First-principles data

## tungsten phosphide WP in P-6m2
DFT (PBE) results
bulk modulus: 241 GPa